Calculated properties

When PdPtAs4 (P21/c) is calculated with DFT-LDA, the energy relative to the composition-weighted average of PtAs$_{2}$ and PdAs$_{2}$ in their Pa$\bar{3}$ forms is 0.813 meV per atom.